| crystal | symmetry | method | remark | highest-frequency Γ mode without LO–TO splitting [1/cm] |
|---|---|---|---|---|
| PbH3Br | Cmc21 | rVV10 | without LO-TO splitting | 1773 |
| Ca3In3Si2TaO14 | P321 | MACE-MPA-0 (machine-learned potential) | without LO-TO splitting | 917 |